First-principles data

zircon-type HfO4Si, V_Si center, charge +2, spin 2, about Cs symmetry, nucleus: O with 1 Si at 1.63 Å and 2 Hf at 2.13 to 2.32 Å, 2.2 Å from the atom with the most spin by HSE06 (remark: a lower, rearranged state exists; the state is in doubt; the sign means little, as η is near 1) -> ¹⁷O NQCC 3.91 MHz, asymmetry parameter of the electric-field-gradient (EFG) tensor 0.99
α-Al2O3 (space group R-3c, #167), Cu_i-N_O complex, charge +3, spin 3/2, about C1 symmetry, nucleus: O with 4 Al at 1.90 to 2.13 Å and 1 Cu at 1.92 Å, 2.74 Å from the atom with the most spin, mean of 2 alike by HSE06 (remark: the sign means little, as η is near 1) -> ¹⁷O NQCC -3.05 MHz, asymmetry parameter of the electric-field-gradient (EFG) tensor 0.93
rutile O2Ti (space group P4_2/mnm, #136), Fe_Ti center, charge -1, spin 5/2, about D2h symmetry, nucleus: O with 3 Ti at 1.95 to 1.98 Å, 4.52 Å from the atom with the most spin, mean of 2 alike by r2SCAN on HSE06 geometries -> ¹⁷O NQCC 1.30 MHz, ∫(ρ↑ − ρ↓) dV over the atom's Voronoi cell 0.004 electrons
bixbyite In2O3, V_In-Zr_In complex, charge -1, spin 1/2, on the In site with 6 O at a mean 2.18 Å and the In site with 6 O at a mean 2.19 Å, about C1 symmetry, nucleus: O with 4 In at 2.16 to 2.22 Å, 2.66 Å from the atom with the most spin by PBEsol on HSE06 geometries (remark: this charge is never the stable one; the sign means little, as η is near 1) -> ¹⁷O NQCC -1.29 MHz